Simulation summary

When ordered Cd0.5Zn0.5S in P3m1 ((0001) biaxial strain, ε = +2%) is calculated with LDA, the calculated Eg is 1.1 eV. When CoPd7 in Fm-3m is calculated with LDA (VWN), the calculated Eg is 0.0 eV. When In4AlSb3P2 in Cm ((001) biaxial strain, ε = -0.5%) is calculated with HSE06, the calculated Eg is 0.7 eV. When InB3SbAs3 in Pm is calculated with HSE06 (remark: doubtful), the calculated Eg is 0.3 eV. When O3-NaCoO2 in R-3m (+2% biaxial strain in the (0001) plane, other dimensions held) is calculated with LDA, the calculated Eg is 0.7 eV. We ran LDA on Tl2Ga2S2TeSe in Pm (remark: doubtful: the gap is so narrow that the bands may be crossed or inverted) and found that its calculated Eg is 0.1 eV. We ran HSE06 on GaAl4BAs6 in Cm and found that its calculated Eg is 1.3 eV. We ran HSEsol+SOC on Ta6Cd3Ag in Amm2 and found that its calculated Eg is 0.0 eV. We ran PBEsol on cubic perovskite BaZrO3 ([001] axis strained uniaxially by -2%) and found that its calculated Eg is 3.1 eV. In experiments on unstrained BaZrO3 (cubic perovskite, Pm-3m), the band gap is 5.3 eV. When Ag2In2S3Se in C2 is calculated with rev-vdW-DF2, the calculated Eg is 0.3 eV. We ran HSE06 on HfAuIn in Cmcm and found that its calculated Eg is 0.0 eV. We ran HLE17 on La2FeAlO6 in I4/m ((001) biaxial strain, ε = -1.5%) (remark: not the ground state) and found that its calculated Eg is 1.5 eV.